reaction Ru(cod)(CO)3(g) + 2 chd(g) → Ru(s) + 10/3 C6H6(g) + 3 CO(g) + 4 H2(g), chd: 1,3-cyclohexadiene, cod: 1,5-cyclooctadiene by rev-vdW-DF2 (remark: this method missed its lab check, putting depositions too far uphill) => ΔE_elec of reaction 2.48 eV, reaction Gibbs energy at 200 °C with all gaseous species at partial pressures of 1 bar -3.23 eV, reaction Gibbs energy at 300 °C with all gaseous species at partial pressures of 1 bar -4.20 eV, reaction Gibbs energy at 400 °C with all gaseous species at partial pressures of 1 bar -5.18 eV
reaction RhF6(g) + 2 NH3(g) → Rh(s) + N2(g) + 6 HF(g) by r2SCAN+rVV10//rev-vdW-DF2 (remark: this method missed its lab check, putting depositions too far uphill) => ΔE_elec of reaction -5.31 eV, reaction Gibbs energy at 200 °C with all gaseous species at partial pressures of 1 bar -8.22 eV, reaction Gibbs energy at 300 °C with all gaseous species at partial pressures of 1 bar -8.77 eV, reaction Gibbs energy at 400 °C with all gaseous species at partial pressures of 1 bar -9.33 eV
reaction IrCl(CO)3(g) + Al(CH3)2Cl(g) + 1/2 H2(g) → Ir(s) + Al(CH3)Cl2(g) + 3 CO(g) + CH4(g) by r2SCAN+rVV10//rev-vdW-DF2 (remark: this method missed its lab check, putting depositions too far uphill) => ΔE_elec of reaction 0.25 eV, reaction Gibbs energy at 200 °C with all gaseous species at partial pressures of 1 bar -1.34 eV, reaction Gibbs energy at 300 °C with all gaseous species at partial pressures of 1 bar -1.65 eV, reaction Gibbs energy at 400 °C with all gaseous species at partial pressures of 1 bar -1.96 eV
reaction MoCp(CO)2(NO)(g) + 4 H2O(g) → Mo(s) + 7 CO(g) + 13/2 H2(g) + 1/2 N2(g) by optB88-vdW//rev-vdW-DF2 (remark: this method missed its lab check, putting depositions too far uphill) => ΔE_elec of reaction 7.77 eV, reaction Gibbs energy at 200 °C with all gaseous species at partial pressures of 1 bar 0.35 eV, reaction Gibbs energy at 300 °C with all gaseous species at partial pressures of 1 bar -0.87 eV, reaction Gibbs energy at 400 °C with all gaseous species at partial pressures of 1 bar -2.10 eV
reaction Ti(N(CH3)2)3Cp(g) + 2 [Al(N(CH3)2)3]2(g) → Al3Ti(s) + AlCp(g) + 15 CH3NCH2(g) + 15/2 H2(g) by RPBE//rev-vdW-DF2 (remark: this method missed its lab check, putting depositions too far uphill) => ΔE_elec of reaction 19.50 eV, reaction Gibbs energy at 200 °C with all gaseous species at partial pressures of 1 bar 1.50 eV, reaction Gibbs energy at 300 °C with all gaseous species at partial pressures of 1 bar -1.66 eV, reaction Gibbs energy at 400 °C with all gaseous species at partial pressures of 1 bar -4.82 eV
reaction 1/4 Ni2Si(s) + SiHCl3(g) → 1/2 NiSi(s) + 3/4 SiCl4(g) + 1/2 H2(g) by optB88-vdW//rev-vdW-DF2 (remark: not checked against measurements) => ΔE_elec of reaction -0.07 eV, reaction Gibbs energy at 200 °C with all gaseous species at partial pressures of 1 bar -0.13 eV, reaction Gibbs energy at 300 °C with all gaseous species at partial pressures of 1 bar -0.14 eV, reaction Gibbs energy at 400 °C with all gaseous species at partial pressures of 1 bar -0.15 eV
reaction IrCp(CO)2(g) + 4 AlH(CH3)2(g) → IrAl(s) + AlCp(g) + 2 Al(CH3)3(g) + 2 CO(g) + H2(g) + 2 CH4(g) by optB88-vdW//rev-vdW-DF2 (remark: this method missed its lab check, putting depositions too far uphill) => ΔE_elec of reaction -2.97 eV, reaction Gibbs energy at 200 °C with all gaseous species at partial pressures of 1 bar -4.17 eV, reaction Gibbs energy at 300 °C with all gaseous species at partial pressures of 1 bar -4.45 eV, reaction Gibbs energy at 400 °C with all gaseous species at partial pressures of 1 bar -4.71 eV
the reaction NiCp2(g) + 3 SiH2I2(g) → NiSi2(s) + 2 CpH(g) + SiI2(g) + 4 HI(g) by rev-vdW-DF2 (remark: this method missed its lab check, putting depositions too far uphill) => ΔE_elec of reaction 1.57 eV, reaction Gibbs energy at 200 °C with all gaseous species at partial pressures of 1 bar -0.37 eV, reaction Gibbs energy at 300 °C with all gaseous species at partial pressures of 1 bar -0.75 eV, reaction Gibbs energy at 400 °C with all gaseous species at partial pressures of 1 bar -1.12 eV
reaction Ni(tmeda)Cl2(g) + H2(g) → Ni(s) + tmeda(g) + 2 HCl(g), tmeda: tetramethylethylenediamine by optB88-vdW//rev-vdW-DF2 (remark: this method missed its lab check, putting depositions too far uphill) => ΔE_elec of reaction 0.83 eV, reaction Gibbs energy at 200 °C with all gaseous species at partial pressures of 1 bar -0.16 eV, reaction Gibbs energy at 300 °C with all gaseous species at partial pressures of 1 bar -0.34 eV, reaction Gibbs energy at 400 °C with all gaseous species at partial pressures of 1 bar -0.53 eV
reaction ScCp3(g) + 3 Al(CH3)3(g) → Al3Sc(s) + 24/5 CpH(g) + 33/5 H2(g) by optB88-vdW//rev-vdW-DF2 (remark: this method missed its lab check, putting depositions too far uphill) => ΔE_elec of reaction 6.76 eV, reaction Gibbs energy at 200 °C with all gaseous species at partial pressures of 1 bar 2.23 eV, reaction Gibbs energy at 300 °C with all gaseous species at partial pressures of 1 bar 1.51 eV, reaction Gibbs energy at 400 °C with all gaseous species at partial pressures of 1 bar 0.80 eV
reaction of gaseous TiI4 with 6 SiH2I2(g) to give solid TiSi2, 4 SiI4(g) and 6 H2(g) by RPBE//rev-vdW-DF2 (remark: this method missed its lab check, putting depositions too far uphill) => ΔE_elec of reaction 0.87 eV, reaction Gibbs energy at 200 °C with all gaseous species at partial pressures of 1 bar -0.12 eV, reaction Gibbs energy at 300 °C with all gaseous species at partial pressures of 1 bar -0.29 eV, reaction Gibbs energy at 400 °C with all gaseous species at partial pressures of 1 bar -0.48 eV
the reaction 2 RuH2(PF3)4(g) + 6 SiH2I2(g) → Ru2Si3(s) + 3 SiI4(g) + 8 PF3(g) + 8 H2(g) by rev-vdW-DF2 (remark: this method missed its lab check, putting depositions too far uphill) => ΔE_elec of reaction 0.67 eV, reaction Gibbs energy at 200 °C with all gaseous species at partial pressures of 1 bar -6.71 eV, reaction Gibbs energy at 300 °C with all gaseous species at partial pressures of 1 bar -8.09 eV, reaction Gibbs energy at 400 °C with all gaseous species at partial pressures of 1 bar -9.45 eV
the reaction 2 NiCp2(g) + Si3H8(g) → Ni2Si(s) + 2 cyclo[CH(SiH3)CHCHCHCH](g) + 2 CpH(g) by r2SCAN+rVV10//rev-vdW-DF2 (remark: this method missed its lab check, putting depositions too far uphill) => ΔE_elec of reaction -3.05 eV, reaction Gibbs energy at 200 °C with all gaseous species at partial pressures of 1 bar -3.49 eV, reaction Gibbs energy at 300 °C with all gaseous species at partial pressures of 1 bar -3.60 eV, reaction Gibbs energy at 400 °C with all gaseous species at partial pressures of 1 bar -3.71 eV
the reaction Mo(PF3)6(g) + 2 SiHCl3(g) + 2 H2(g) → MoSi2(s) + 6 PF3(g) + 6 HCl(g) by RPBE//rev-vdW-DF2 (remark: this method missed its lab check, putting depositions too far uphill) => ΔE_elec of reaction 4.73 eV, reaction Gibbs energy at 200 °C with all gaseous species at partial pressures of 1 bar -0.95 eV, reaction Gibbs energy at 300 °C with all gaseous species at partial pressures of 1 bar -2.04 eV, reaction Gibbs energy at 400 °C with all gaseous species at partial pressures of 1 bar -3.11 eV